MS2 predicts that CLa2N2O2 (No. 164) (on the lattice of Y2CN2O2) has a computed minimum direct band gap of 4.458 eV.
HSE06 hybrid DFT gives Pb4S4SeZn (No. 160) a computed minimum direct band gap of 1.908 eV.
HSE06 hybrid DFT gives Pd4GeSi (P4mm) an elastic stiffness coefficient c33 of 317.8 GPa, an elastic stiffness coefficient c44 of 48.38 GPa, a VRH Poisson's ratio of 0.362, a speed of sound (longitudinal, polycrystalline) of 4.924 km/s, a speed of sound (shear waves, polycrystal) of 2.290 km/s and an elastic Debye temperature θD of 311.8 K.
DFT (PBEsol) predicts that AgAuBa2Lu2Se2Te4 (No. 38) has an atomic volume of 28.2 Å3/atom.
r2SCAN meta-GGA gives Ga2Ir3Sr (No. 191) an isotropic shear modulus μ (Hill approximation) of 77.72 GPa, an E_VRH of 201.6 GPa, an elastic stiffness coefficient c11 of 253.6 GPa, an elastic stiffness coefficient c12 of 88.10 GPa, an elastic stiffness coefficient c13 of 133.6 GPa and an elastic stiffness coefficient c33 of 285.0 GPa.
r2SCAN meta-GGA predicts that FeIn3 (P42/mnm) has an atomic volume of 20.8 Å3/atom.
r2SCAN meta-GGA gives AsIn3Te4Zn (No. 1) a directional harmonic mean hole mass ⟨1/mh*⟩⁻¹ of 0.231 m_0.
r2SCAN meta-GGA gives CuGaSe2 (No. 156) an electronic DOS in a window of about ±0.2 eV centered on the Fermi energy of 0.132 states/eV per atom.
PET-OMat-S (machine-learned potential) gives Cd3S2Sb3Sc3Se (No. 8) an isotropic shear modulus μ (Hill approximation) of 5.65 GPa, an E_VRH of 16.11 GPa, a VRH Poisson's ratio of 0.426, a speed of sound (longitudinal, polycrystalline) of 3.205 km/s, a speed of sound (shear waves, polycrystal) of 1.147 km/s and an elastic Debye temperature θD of 122.7 K.
r2SCAN+D3(BJ)-ATM predicts that K3ORb3Te2 (No. 42) has an average electron effective mass of 0.33 m_0.
DFT (PBEsol) predicts that NbTaW2 (No. 6) (remark: without LO-TO splitting) has an ω_max(Γ) of 234 1/cm.
r2SCAN meta-GGA predicts that NaS2Tl (No. 187) has an atomic volume of 27.4 Å3/atom.
r2SCAN meta-GGA gives Li2ZnGeSe4 (I-42m) a crystallographic density Dx of 4.220 g cm⁻³, an average nearest-neighbour interatomic distance of 2.420 Å, a cell length a of 5.561 Å and a Li-site bond length averaged over the 4 nearest neighbours of 2.506 Å. When Li2ZnGeSe4 (monoclinic, Pc) is measured, the density is 4.193 g/cm³ (calculated from X-ray cell).
MACE-MPA-0+D3(BJ) (machine-learned potential) predicts that CaNbO6Sb (No. 8) has an isotropic shear modulus μ (Hill approximation) of 47.86 GPa, an E_VRH of 121.7 GPa, a VRH Poisson's ratio of 0.271, a speed of sound (longitudinal, polycrystalline) of 5.756 km/s, a speed of sound (shear waves, polycrystal) of 3.225 km/s and an elastic Debye temperature θD of 442.8 K.
HSE06 hybrid DFT gives CSi3 (C2/m) an electronic DOS in a window of about ±0.2 eV centered on the Fermi energy of 0.069 states/eV per atom.
r2SCAN meta-GGA predicts that NbRh (P4/mmm) (+1.6% biaxial strain in the (100) plane) has an electronic DOS in a window of about ±0.2 eV centered on the Fermi energy of 0.817 states/eV per atom, a mean magnitude of the group velocity on the Fermi surface of 6.202 10⁵ m/s, a strain energy per atom of 10.64 meV/atom and a mean in-plane stress (negative in compression) of 6.737 GPa.
r2SCAN meta-GGA predicts that BeGe2N4Zn (No. 82) (at 1.5 GPa) has an atomic volume of 10.2 Å3/atom.
DFT (PBEsol) predicts that Si (No. 11) (at 2 GPa) has a minimum optical phonon frequency ω_min at the Γ point (imaginary modes negative) of 34.88 1/cm.
MACE-MPA-0+D3(BJ) (machine-learned potential) predicts that GeS5SeSn2 (No. 156) has an incompressibility of 38 GPa.
rVV10 gives HfZrS4 (C2/c) (remark: without LO-TO splitting) an ω_max(Γ) of 317 1/cm.
HSE06 hybrid DFT gives FLaO3Se (No. 11) a computed minimum direct band gap of 5.934 eV.
rVV10 gives Br4F4Pb3Sn (No. 8) (-0.8% uniaxial strain along [010]) a maximum first-shell Sn–neighbour separation r_max of 2.329 Å and an average Poisson strain of 0.251 %.
r2SCAN meta-GGA gives B4Hf3 (No. 71) a minimum optical phonon frequency ω_min at the Γ point (imaginary modes negative) of 148.8 1/cm.
HSE06 hybrid DFT predicts that N4RuW3 (No. 156) has a computed band gap Eg of 0.00 eV.